[LAK on r2SCAN geometries] amorphous InGaZnO4 (cooled at 270 K/ps), O atom (bonded to 2 In and 1 Zn; to 1 In, 1 Ga and 1 Zn without the defect; 2.19 Å from the defect) at an O vacancy (charge +2; the missing O was bonded to 2 In and 1 Zn; nearest metals Zn at 2.0 Å, In at 2.0 Å, In at 2.6 Å, Ga at 3.1 Å and Ga at 3.2 Å) (remark: such values missed their lab check; a learned potential made the glass): quadrupole coupling C_Q of ¹⁷O = 5.65 MHz
[HSE06 on r2SCAN geometries] non-crystalline In–Ga–Zn oxide with [In]:[Ga]:[Zn] = 5:1:6, O atom (bonded to 1 In and 3 Zn; 3.47 Å from the defect) at interstitial H (charge -1; as H on metal; nearest metals Zn at 1.7 Å, Zn at 1.8 Å, Zn at 2.7 Å, Zn at 3.1 Å and Zn at 3.2 Å) (remark: such values missed their lab check; a learned potential made the glass; usually not the lowest form at this charge): quadrupole coupling C_Q of ¹⁷O = -3.00 MHz